Calculated properties

Within r2SCAN, one Br atom captured by the Ti monovacancy in pentatitanium trisilicide in #193 (the lowest of the inequivalent Ti sites, Br next to 5 Ti and 3 Si) is found to have a Bader charge on Br of -0.89 e and a V_Bader(Br) of 21.4 Å^3.
One Br atom captured by the Ti monovacancy in titanium monosilicide in #62 (Br next to 4 Si and 4 Ti, host Si displaced off the lattice sites) was studied in r2SCAN, where its Bader charge on Br equals -0.80 e and its V_Bader(Br) equals 20.2 Å^3.
Within r2SCAN, one additional Br atom incorporated in an amorphous Ti42Si8N50 matrix (in one cell, at the most stable site, with nearby atoms Ti 2.49, Ti 2.55, Ti 2.71, Ti 2.72, Si 2.75, N 2.78 Å away) (remark: a most stable site has a host atom moved to another place, and a lower one may have been missed; a learned potential made the glass) is found to have a Br Bader charge of -0.67 e, an est. partial vol. of Br of 6.9 Å^3, a change in the cell's magnetic moment on adding Br of -1.42 μ_B and a maximum host-atom displacement (N atom) of 3.26 Å.